HSE run on SrInAlGe2 (P3m1), Tl atom occupying an Al lattice site (Tl_Al), 1 in 9 finished: energy of substitution = 0.67 eV